Simulation summary

## Ag1 Co4 Cu1 Na2 O8 (P$\bar{1}$)
revPBE results
remark: doubtful
harmonic average of the effective mass of holes over crystal directions: 4.103 m_0

## La2Zr2O7 (Fd-3m)
DFT (PBE) results
remark: doubtful
harmonic average of the effective mass of holes over crystal directions: 0.818 m_0

## C1 Ga2 S1 (R3m)
DFT (PBE) results
harmonic average of the effective mass of holes over crystal directions: 0.261 m_0
modulus of rigidity (Hill average): 50.13 GPa
isotropic Young's modulus in the Voigt–Reuss–Hill (VRH) scheme: 124.9 GPa
second-order elastic constant C$_{11}$: 203.7 GPa
second-order elastic constant C$_{12}$: 59.84 GPa

## Al6As2PSb3 (P31m)
DFT (PBE) results
remark: doubtful: the gap is so narrow that the bands may be inverted
harmonic average of the effective mass of holes over crystal directions: 0.231 m_0

## BaSrTiSnO6 (Pmmm)
DFT (PBE) results
harmonic average of the effective mass of holes over crystal directions: 1.134 m_0

## Hf2SnPbSi4O16 (Imm2)
DFT (PBEsol) results
harmonic average of the effective mass of holes over crystal directions: 1.904 m_0

## Ca3 Hf4 O12 Sn1 (Im$\bar{3}$)
DFT (PBE) results
remark: doubtful
harmonic average of the effective mass of holes over crystal directions: 4.535 m_0

## TiSiO4 (I41md)
DFT (PBE) results
harmonic average of the effective mass of holes over crystal directions: 1.585 m_0
ω$_{max}$(Γ) of the simulation cell: 848.6 cm-1

## ordered In$_{1.5}$Al$_{0.5}$O$_{3}$ (Cm)
r2SCAN meta-GGA results
harmonic average of the effective mass of holes over crystal directions: 1.488 m_0

## indium(I) bromide (Cmcm), 2D sheet, 3 layers thick
rev-vdW-DF2 results
harmonic average of the effective mass of holes over crystal directions: 0.240 m_0

## Al6 As2 Ga1 In1 P6 (Cm)
DFT (PBE) results
harmonic average of the effective mass of holes over crystal directions: 0.278 m_0

## Br2 Cd3 Cl4 (P$\bar{1}$)
PBE+D3(BJ) results
harmonic average of the effective mass of holes over crystal directions: 1.248 m_0
modulus of rigidity (Hill average): 9.12 GPa
isotropic Young's modulus in the Voigt–Reuss–Hill (VRH) scheme: 23.59 GPa
ω$_{max}$(Γ) of the simulation cell: 212.3 cm-1
energy of mixing ΔE$_{mix}$ (reference states: CdCl$_{2}$ and CdBr$_{2}$, both in space group R$\bar{3}$m): 1.731 meV/atom
Poisson's ratio ν$_{H}$ in the Hill approximation: 0.294